## IGZO in P2/m, no. 10, defect pair of zinc on the gallium site and gallium on the zinc site, ordered cations, spin moment of 1 μB in the +1 charge state and 0 μB in the 0 charge state, with the 0 state in a metastable geometry
DFT-HSE06 results
mass-weighted displacement ΔQ between charge states +1 and 0: 2.67 amu^½ Å
maximum displacement of any atom between the q = +1 and q = 0 geometries: 0.15 Å

## regular O atom (as a self-trapping site) near the interface of amorphous Al2O3 on amorphous InGa3Zn2O8, a-Al₂O₃ side, 1.9 Å from interface 2, site with 2 Al nearest neighbors
DFT-HSE06 results
remark: one site in one model; the glass itself may hold the carrier; this method missed its lab check; includes rebonding
mass-weighted displacement ΔQ between charge states +2 and +1: 4.7 amu^½ Å

## rutile germanium oxide in P4₂/mnm, no. 136, mercury on the germanium site, overall spin moment 1 μB when the defect charge is -1, 0 μB when it is -2
HISS results
mass-weighted displacement ΔQ between charge states -1 and -2: 1.21 amu^½ Å
maximum displacement of any atom between the q = -1 and q = -2 geometries: 0.11 Å

## interstitial O in the near-interface region of the Al₂O₃/Ga-terminated GaAs(001) system, 1.4 Å into the amorphous Al2O3 from interface 2, the lower cation-terminated (001) face of GaAs against Al2O3, bonded to 1 Al + 1 O at charge 0, bonded to 1 Al + 1 Ga at charge -2
DFT-HSE06 results
remark: one site in one model; one charge is only metastable; this method missed its lab check; includes rebonding
mass-weighted displacement ΔQ between charge states 0 and -2: 12.7 amu^½ Å

## 4H-silicon carbide, defect pair of a carbon vacancy and sulfur on the carbon site, hexagonal–hexagonal C site pair, spin magnetic moment per defect of 1 μB at charge +1 and 0 μB at charge 0
DFT-HSE06 results
mass-weighted displacement ΔQ between charge states +1 and 0: 1.54 amu^½ Å
maximum displacement of any atom between the q = +1 and q = 0 geometries: 0.24 Å

## interstitial O near the interface of amorphous HfO2 on amorphous InGaZn4O7, 0.5 Å into the amorphous InGaZn4O7 from interface 1, bonded to 2 O at charge +2, bonded to 2 Hf + 1 Zn at charge -2
DFT-HSE06 results
remark: one site in one model; includes a wider rearrangement of the stack; the defect moves or rebonds away from this site; this method missed its lab check; includes rebonding
mass-weighted displacement ΔQ between charge states 0 and -2: 9.3 amu^½ Å

## fluorite calcium fluoride, yttrium on the calcium site, total spin moment of 1 μB in the 0 charge state and 0 μB in the -1 charge state, with a metastable structure in the -1 charge state
DFT-r2SCAN results
remark: one charge is never the lowest (negative U); one charge would lose its carrier to a band
mass-weighted displacement ΔQ between charge states 0 and -1: 2.22 amu^½ Å
maximum displacement of any atom between the q = 0 and q = -1 geometries: 0.11 Å

## zincblende zinc telluride, hydrogen interstitial, overall spin moment 0 μB when the defect charge is +1, 1 μB when it is 0
DFT-HSE06 results
remark: one charge is never the lowest (negative U)
mass-weighted displacement ΔQ between charge states +1 and 0: 4.46 amu^½ Å
maximum displacement of any atom between the q = +1 and q = 0 geometries: 0.35 Å

## rhombohedral lanthanum aluminum oxide, nitrogen on the oxygen site, overall spin moment 1 μB when the defect charge is +4, 0 μB when it is +3
DD-r2SCAN results
remark: it has rearranged away from the named sites
mass-weighted displacement ΔQ between charge states +4 and +3: 2.90 amu^½ Å
maximum displacement of any atom between the q = +4 and q = +3 geometries: 0.24 Å

## polar orthorhombic hafnium dioxide in Pca2₁, no. 29, lanthanum on the hafnium site, overall spin moment 1 μB when the defect charge is 0, 0 μB when it is -1
DFT-HSE06 results
remark: the same atoms are lower as another defect
mass-weighted displacement ΔQ between charge states 0 and -1: 3.23 amu^½ Å
maximum displacement of any atom between the q = 0 and q = -1 geometries: 0.23 Å

## tetragonal strontium titanium oxide, cadmium on the titanium site, overall spin moment 1 μB when the defect charge is -1, 0 μB when it is -2
HISS results
remark: one charge is never the lowest (negative U); depends on the cell's size; may include a distortion of the host itself
mass-weighted displacement ΔQ between charge states -1 and -2: 4.60 amu^½ Å
maximum displacement of any atom between the q = -1 and q = -2 geometries: 0.32 Å

## rutile titania in P4₂/mnm, no. 136, chromium on the titanium site, overall spin moment 2 μB when the defect charge is 0, 3 μB when it is -1
DFT-HSE06 results
remark: depends on the cell's size
mass-weighted displacement ΔQ between charge states 0 and -1: 3.80 amu^½ Å
maximum displacement of any atom between the q = 0 and q = -1 geometries: 0.18 Å

## c-boron nitride, manganese on the boron site, total spin moment of 3 μB in the +1 charge state and 4 μB in the 0 charge state, with a metastable structure in the +1 charge state
DFT-HSE06 results
mass-weighted displacement ΔQ between charge states +1 and 0: 0.92 amu^½ Å
maximum displacement of any atom between the q = +1 and q = 0 geometries: 0.10 Å

## monoclinic zirconium oxide in P2₁/c, no. 14, carbon interstitial, total spin moment of 1 μB in the -3 charge state and 0 μB in the -4 charge state, with a metastable structure in the -3 charge state
DD-r2SCAN results
remark: one charge is never the lowest (negative U); the same atoms are lower as another defect
mass-weighted displacement ΔQ between charge states -3 and -4: 6.06 amu^½ Å
maximum displacement of any atom between the q = -3 and q = -4 geometries: 0.48 Å

## beta-silicon nitride in P6₃/m, no. 176, defect pair of a nitrogen vacancy and hafnium on the silicon site, N site, CN = 3 (Si), d_avg = 1.73 Å, M = 0 μB (q = +1), 1 μB (q = 0)
HISS results
mass-weighted displacement ΔQ between charge states +1 and 0: 2.26 amu^½ Å
maximum displacement of any atom between the q = +1 and q = 0 geometries: 0.15 Å

## zincblende gallium(III) phosphide in F4̄3m, no. 216, tantalum on the gallium site, overall spin moment 1 μB when the defect charge is +1, 2 μB when it is 0
DFT-HSE06 results
mass-weighted displacement ΔQ between charge states +1 and 0: 1.12 amu^½ Å
maximum displacement of any atom between the q = +1 and q = 0 geometries: 0.03 Å

## oxygen vacancy near the a-HfO₂/a-In₂O₃ interface, a-In₂O₃ side, 3.7 Å from interface 1, site with 3 In nearest neighbors
DFT-HSE06 results
remark: one site in one model; one charge is only metastable; the glass itself may hold the carrier; a lower structure may be missing; this method missed its lab check; includes rebonding
mass-weighted displacement ΔQ between charge states +2 and 0: 20.4 amu^½ Å

## ZB gallium(III) arsenide, defect pair of an arsenic vacancy and silicon on the arsenic site, overall spin moment 0 μB when the defect charge is +2, 1 μB when it is +1
DD-r2SCAN results
remark: one charge is never the lowest (negative U)
mass-weighted displacement ΔQ between charge states +2 and +1: 5.43 amu^½ Å
maximum displacement of any atom between the q = +2 and q = +1 geometries: 0.57 Å

## zinc-blende GaSb in F-43m, Ni on Ga's site, net spin 2 μB at charge -1 and 1 μB at charge -2
DFT-r2SCAN results
remark: one charge would lose its carrier to a band
mass-weighted displacement ΔQ between charge states -1 and -2: 2.71 amu^½ Å
maximum displacement of any atom between the q = -1 and q = -2 geometries: 0.11 Å

## cubic Y2O3 in Ia-3, Zr on Y's site, on the Y site with 6 O neighbours at a mean 2.28 Å, net spin 1 μB at charge 0 and 0 μB at charge -1, in a metastable form at charge -1
DD-r2SCAN results
mass-weighted displacement ΔQ between charge states 0 and -1: 3.10 amu^½ Å
maximum displacement of any atom between the q = 0 and q = -1 geometries: 0.16 Å

## alpha-Al2O3 in R-3c, interstitial Pt, net spin 0 μB at charge +4 and 1 μB at charge +3
DFT-r2SCAN results
remark: the same atoms are lower as another defect; an unsure charge correction
mass-weighted displacement ΔQ between charge states +4 and +3: 1.60 amu^½ Å
maximum displacement of any atom between the q = +4 and q = +3 geometries: 0.20 Å

## Zn_Al near the a-Al₂O₃/a-InGaZnO₄ interface, a-Al₂O₃ side, 4.9 Å from interface 2, site with 5 O nearest neighbors
DFT-HSE06 results
remark: one site in one model; involves a charge at which the stack's own anions bond to each other; this method missed its lab check; includes rebonding
mass-weighted displacement ΔQ between charge states +1 and 0: 5.5 amu^½ Å

## α-quartz SiO2 in P3221, interstitial B, net spin 1 μB at charge +2 and 0 μB at charge +1, in a metastable form at charge +1
DFT-r2SCAN results
remark: one charge is never the lowest (negative U)
mass-weighted displacement ΔQ between charge states +2 and +1: 6.64 amu^½ Å
maximum displacement of any atom between the q = +2 and q = +1 geometries: 0.74 Å

## H interstitial near the HfO₂/GaN(0001) interface, a-HfO₂ on N-face GaN(0001̄), interface 2, 4.6 Å into the a-HfO₂, 1 O neighbours for q = +1, 3 Hf for q = -1
DFT-HSE06 results
remark: one site in one model; this method missed its lab check; includes rebonding
mass-weighted displacement ΔQ between charge states +1 and -1: 17.0 amu^½ Å